Within r²SCAN, vanadium at the Si position in Sn6SiO8 (F-43m) (1 in 4) is found to have a unit-cell edge length a of 10.41 angstrom and a relative variation of the volume per atom of 1.627 %.